DFT results

## SbN$_2$F$_5$ [Immm, No. 71], n-type carriers
r2SCAN+SOC results
Seebeck coefficient at 900 K (doping 1e+18 per cm³): -693 μV/K
Seebeck coefficient at 900 K (doping 1e+19 per cm³): -495 μV/K
Seebeck coefficient at 900 K (doping 1e+20 per cm³): -300 μV/K
Seebeck coefficient at 900 K (doping 1e+21 per cm³): -128 μV/K

## HoVO4 [I41/amd]
r2SCAN results
mean on site force constant (Ho): 216 N/m
mean on site force constant (V): 824 N/m
mean on site force constant (O): 251 N/m

## HfSeS [P2$_1$/m, No. 11], at a temperature of 600 K
r2SCAN+rVV10 results
lattice thermal conductivity: 4.3 W/(m K)
isotopically pure lattice thermal conductivity: 4.3 W/(m K)
lattice thermal conductivity in 100 nm grains: 2.8 W/(m K)
lattice thermal diffusivity: 2.5 mm²/s
isochoric heat capacity: 1.70 MJ/(m³ K)
heat capacity weighted anharmonic linewidth percent of frequency: 7.3

## Bi$_2$SrBa$_3$O$_9$ [P-3m1, No. 164]
r2SCAN+SOC results
remark: The undoped crystal's own electrons and holes change the coefficient by 10 μV/K or more up to 10¹⁸ per cm³ at 600 K and up to 10²⁰ at 900 K, and the second set's often at heavier doping and lower temperature too. Those values, of which some even have their sign reversed, hang on the gap, and on giving electrons and holes the same relaxation time. r2SCAN usually makes a gap too narrow
undoped carriers of each sign (600 K): 1.9e+17 per cm³
undoped carriers of each sign (900 K): 3e+18 per cm³

## TlNa$_3$O$_2$ [Pnma, No. 62], p-type carriers
HSE06+SOC results
Seebeck coefficient at 900 K (doping 1e+18 per cm³): 787 μV/K
Seebeck coefficient at 900 K (doping 1e+19 per cm³): 589 μV/K
Seebeck coefficient at 900 K (doping 1e+20 per cm³): 390 μV/K
Seebeck coefficient at 900 K (doping 1e+21 per cm³): 191 μV/K

## SiAsSe$_3$ [R-3, No. 148]
r2SCAN+rVV10 and r2SCAN results
strongest infrared line: 402 cm-1
strongest infrared line's intensity: 674 km/mol
total infrared intensity: 1402 km/mol
highest polar longitudinal frequency: 421 cm-1

## BiBa$_3$O [Pm-3m, No. 221]
r2SCAN results
electron phonon coupling lambda: 0.40
three lowest branches share of lambda: 16 %
superconducting temperature: 0.19 K
superconducting temperature anisotropic: 0.21 K
superconducting temperature by McMillan's formula: 0.22 K
superconducting temperature by Allen and Dynes formula: 0.22 K

## Al$_3$Hf$_3$C$_5$ [P6$_3$/mmc, No. 194]
r2SCAN results
highest mode slope: 4.5 cm-1/GPa
highest mode Gruneisen parameter: 1.16
least Gruneisen parameter of modes from 50 cm-1: 1.06
bulk modulus: 212 GPa